First-principles data

Formula & Symmetry & Case & Theory & Result \\
\hline
Al1 W2 & P3̄m1 & slab: large & r2SCAN & E_ads of H₂O (r2SCAN) -0.67 eV; E_ads of NH₃ (r2SCAN) -1.14 eV; r2SCAN adsorption energy difference (H₂O minus NH₃) 0.47 eV \\
Co2 Ni1 V1 (0001) & R3̄m & - & r2SCAN & E_ads of H₂O (r2SCAN) -0.78 eV; E_ads of NH₃ (r2SCAN) -1.13 eV; r2SCAN adsorption energy difference (H₂O minus NH₃) 0.347 eV \\
CaCu5-type ThCo₅ (0001) & - & - & r2SCAN & E_ads of H₂O (r2SCAN) -0.84 eV \\